First-principles data

Calculations on Ba3(AsO4)2 (R-3m) with hybrid DFT (HSE06) yield a computed E_g (direct) of 6.48 eV and a computed band-gap energy (incl. SOC) of 6.25 eV.

Calculations on O8SnTi3 (P2) with DFT (r2SCAN) yield a computed E_g (direct) of 3.01 eV.